Computed values

[rev-vdW-DF2] HfF₄(ads) on clean Cu(111), not dissociated, surface concentration 1.14E14 cm-2: shortest Hf_ads–Cu_surf bond distance = 3.02 Å